Simulation summary

EuO(OH) (space group #31) by DFT (r2SCAN) → net magnetic moment μ 1.5 μB/atom
NaLiGeF6 (space group P312) by PBE0 → net magnetic moment μ 0.0 μB/atom
CsTlTa2O6 (space group #74) by DFT (r2SCAN) → net magnetic moment μ 0.0 μB/atom
Li2Al3B10 (space group #65) by DFT (PBE) → net magnetic moment μ 0.0 μB/atom
VCoGa8 (space group #74) by DFT (r2SCAN) → net magnetic moment μ 0.0 μB/atom
Ba2ZrReO6 (space group P-6m2) by DFT (r2SCAN) → net magnetic moment μ 0.0 μB/atom
Mn5Ta2O12 (space group R-3) by DFT (r2SCAN) → net magnetic moment μ 0.0 μB/atom
scheelite EuAsO4 by DFT (r2SCAN) (remark: the magnetic order is undecided) → net magnetic moment μ 1.0 μB/atom
γ-Y2Si2O7 (space group #14) by DFT (r2SCAN) → net magnetic moment μ 0.0 μB/atom
Mn3Mo3O8 (space group R3m) by DFT (r2SCAN) → net magnetic moment μ 0.0 μB/atom
SiAs2 (space group #156) by r2SCAN+rVV10 → net magnetic moment μ 0.0 μB/atom
KLi3PbO4 (space group P-1) by DFT (PBE) → net magnetic moment μ 0.0 μB/atom
LuBr3 (space group #194) by HSE06+D3 → net magnetic moment μ 0.0 μB/atom
Hf2Br6Cl (space group #12) by r2SCAN+rVV10 → net magnetic moment μ 0.0 μB/atom
MnScF6 (space group #83) by r2SCAN+U → net magnetic moment μ 0.0 μB/atom
KLaP2S6 (space group #4) by DFT (r2SCAN) → net magnetic moment μ 0.0 μB/atom